{"formula": "orthorhombic TiSn3O8", "sg": "#71", "xc": "rigid-ion Morse (force field)", "E_mix (ref. SnO2 and TiO2, both P42/mnm) [meV atom⁻¹]": 6.825}
{"formula": "tetragonal TiSnO4", "sg": "#109", "xc": "rigid-ion Morse (force field)", "E_mix (ref. SnO2 and TiO2, both P42/mnm) [meV atom⁻¹]": 10.70}